Simulation summary

| Compound | System | Theory | Remark | Result |
|---|---|---|---|---|
| TS for H penetration into the Ni/Si-terminated NiSi(111) surface | axes b < a < c, 1.3 H atoms/nm², between its most stable site up to 2.15 Å deep and that 2.15 to 4.3 Å deep | rev-vdW-DF2 | - | H height above the topmost atoms of the clean surface -2.79 Å; nearest-neighbor H–Ni distance 1.55 Å; nearest-neighbor H–Si distance 1.75 Å; partial charge on H from Bader analysis -0.36 e |
| TS for H penetration into the Co/Si-terminated CoSi(100) surface | θ_H = 1.3 atoms/nm², between the lowest surface minimum and the lowest subsurface minimum at depth ≤ 2.15 Å | rev-vdW-DF2 | - | H height above the topmost atoms of the clean surface -0.83 Å; nearest-neighbor H–Co distance 1.53 Å; nearest-neighbor H–Si distance 1.71 Å; partial charge on H from Bader analysis -0.42 e |
| interstitial H impurity in the subsurface of Ru(10$\bar{1}$5) (stepped) | 1.0 H atoms/nm², lowest-energy site 2.15–4.3 Å below the surface | rev-vdW-DF2 | - | H height above the topmost atoms of the clean surface -5.14 Å; nearest-neighbor H–Ru distance 1.93 Å; partial charge on H from Bader analysis -0.17 e |
| TS for H penetration into the Al/Sc-terminated Al$_3$Sc(111) surface | between the most favorable site in the first 2.15 Å below the surface and the most favorable one 2.15–4.3 Å down, 1.1 H atoms/nm² | rev-vdW-DF2 | - | H height above the topmost atoms of the clean surface -2.71 Å; nearest-neighbor H–Al distance 1.77 Å; nearest-neighbor H–Sc distance 1.96 Å; partial charge on H from Bader analysis -0.97 e |
| transition-state structure for H diffusing into the Mo(110) slab | H coverage 14.3 nm⁻² (8 per cell), least strongly bound atom between its lowest-energy surface and subsurface (depth ≤ 2.15 Å) sites, others stay on the surface | rev-vdW-DF2 | the saddle leads to a state with another adatom moved | H height above the topmost atoms of the clean surface -0.21 Å; nearest-neighbor H–Mo distance 1.81 Å; distance between H and its nearest H neighbour in the adsorbed layer 2.40 Å; partial charge on H from Bader analysis -0.49 e |
| one H-for-Al substitution 4.0 Å deep in Al$_3$Ta(110) with Al termination | H sits at the side of the vacancy, whose formation is included | rev-vdW-DF2 | - | H height above the topmost atoms of the clean surface -3.23 Å; deviation of the hydrogen atom from the regular lattice position 1.05 Å; nearest-neighbor H–Ta distance 2.01 Å; nearest-neighbor H–Al distance 2.29 Å; partial charge on H from Bader analysis -0.50 e; greatest distance moved by a host atom 0.12 Å |
| H substituting for one Ti atom at a depth of 4.7 Å in Si-terminated C54 TiSi$_2$(111) | axes a < b < c, H sits at the side of the vacancy, whose formation is included | rev-vdW-DF2 | the clean surface is partly reconstructed | H height above the topmost atoms of the clean surface -5.65 Å; deviation of the hydrogen atom from the regular lattice position 1.63 Å; nearest-neighbor H–Si distance 1.75 Å; nearest-neighbor H–Ti distance 1.86 Å; partial charge on H from Bader analysis -0.51 e; greatest distance moved by a host atom 0.16 Å |
| transition-state structure for H diffusing into the Al(111) slab | between the most favorable site in the first 2.15 Å below the surface and the most favorable one 2.15–4.3 Å down, 2.0 H atoms/nm² | rev-vdW-DF2 | - | H height above the topmost atoms of the clean surface -2.56 Å; nearest-neighbor H–Al distance 1.80 Å; partial charge on H from Bader analysis -1.05 e |